Computed values

crystal, symmetry, functional, result
LiSrLaTeO6, F-43m, DFT (r2SCAN), mean Bader basin volume (Li) 2.7 Å³; mean Bader basin volume (Sr) 15.7 Å³; mean Bader basin volume (La) 18.3 Å³; mean Bader basin volume (Te) 7.8 Å³; mean Bader basin volume (O) 12.8 Å³
Cs3LaI6, P42/m, r²SCAN+rVV10, elastic constant (C16) -0.4 GPa